Q: What does r²SCAN+rVV10 give for C13H9CoNO5 (Imma)?
A: The E_hull is 253 meV atom⁻¹, the cohesive energy is 5.31 eV/atom and the density is 1.71 g/cc.